r2SCAN run on TiW5PtAl (Pmm2) finished: ρ = 15.87 g/cm^3, ⟨d_NN⟩ = 2.547 Å, lattice parameter along the a axis = 5.001 Å, unit-cell edge length b = 5.018 Å, lattice constant c = 4.959 Å, mean interatomic distance between tungsten and its 14 nearest neighbouring atoms = 2.901 Å
r2SCAN run on Cs₂La₂SnPbF₁₂ (P3, trigonal) finished: ρ = 5.803 g/cm^3, ⟨d_NN⟩ = 2.392 Å, lattice parameter along the a axis = 6.860 Å, lattice constant c = 7.707 Å, mean interatomic distance between lead and its 6 nearest neighbouring atoms = 2.508 Å, mean interatomic distance between tin and its 6 nearest neighbouring atoms = 2.455 Å
HSE06 run on Zn₄SiGeO₈ (I4̄, tetragonal) finished: ρ = 4.901 g/cm^3, ⟨d_NN⟩ = 1.772 Å, lattice parameter along the a axis = 7.101 Å, lattice constant c = 6.588 Å, mean interatomic distance between silicon and its 4 nearest neighbouring atoms = 1.642 Å, mean interatomic distance between germanium and its 4 nearest neighbouring atoms = 1.750 Å
r2SCAN run on Cu₂InGa₃Te₈ (copper indium gallium telluride) (F222, orthorhombic) finished: ρ = 5.738 g/cm^3, ⟨d_NN⟩ = 2.607 Å, lattice parameter along the a axis = 11.69 Å, unit-cell edge length b = 11.69 Å, lattice constant c = 12.47 Å, mean interatomic distance between gallium and its 4 nearest neighbouring atoms = 2.640 Å
r2SCAN run on Sc₄Ta₃NbO₁₆ (scandium tantalum niobium oxide) (C2, monoclinic) finished: ρ = 6.321 g/cm^3, ⟨d_NN⟩ = 1.950 Å, lattice parameter along the a axis = 9.592 Å, unit-cell edge length b = 11.40 Å, lattice constant c = 7.029 Å, β angle of the conventional unit cell = 132.9 deg
HSE06 run on Ca₂MgTeS₂ (Immm, orthorhombic) finished: ρ = 3.405 g/cm^3, ⟨d_NN⟩ = 2.818 Å, lattice parameter along the a axis = 4.094 Å, unit-cell edge length b = 5.749 Å, lattice constant c = 12.27 Å, mean interatomic distance between sulfur and its 6 nearest neighbouring atoms = 2.840 Å
HSE06 run on AgAlSeSO₈ (Cm, monoclinic) finished: ρ = 3.865 g/cm^3, ⟨d_NN⟩ = 1.630 Å, lattice parameter along the a axis = 8.100 Å, unit-cell edge length b = 5.177 Å, lattice constant c = 7.671 Å, β angle of the conventional unit cell = 87.11 deg
HSE06 run on SrCa₅Se₆ (strontium calcium selenide) (P6̄2m, hexagonal) finished: ρ = 3.855 g/cm^3, ⟨d_NN⟩ = 2.983 Å, lattice parameter along the a axis = 7.161 Å, lattice constant c = 7.390 Å, mean interatomic distance between calcium and its 6 nearest neighbouring atoms = 3.007 Å, mean interatomic distance between strontium and its 6 nearest neighbouring atoms = 3.075 Å
r2SCAN run on cubic PdS₂ finished: ρ = 5.445 g/cm^3, ⟨d_NN⟩ = 2.186 Å, lattice parameter along the a axis = 5.925 Å, mean interatomic distance between sulfur and its 4 nearest neighbouring atoms = 2.394 Å; vs measured: PdS2 (orthorhombic, Pbca): density 4.71 g/cm³
HSE06 run on NaAg₃ZrS₄ (sodium silver zirconium sulfide) (P4̄3m, cubic) finished: ρ = 4.040 g/cm^3, ⟨d_NN⟩ = 2.534 Å, lattice parameter along the a axis = 6.150 Å, mean interatomic distance between sulfur and its 5 nearest neighbouring atoms = 2.621 Å
r2SCAN run on Pd₆CoAl₂ intermetallic (Fmmm, orthorhombic) finished: ρ = 9.755 g/cm^3, ⟨d_NN⟩ = 2.552 Å, mean interatomic distance between palladium and its 12 nearest neighbouring atoms = 2.768 Å
PBEsol run on CrCoNiPt intermetallic (Pmmm, orthorhombic) (remark: doubtful) finished: ρ = 12.70 g/cm^3, ⟨d_NN⟩ = 2.551 Å, mean interatomic distance between platinum and its 12 nearest neighbouring atoms = 2.564 Å, mean interatomic distance between nickel and its 12 nearest neighbouring atoms = 2.564 Å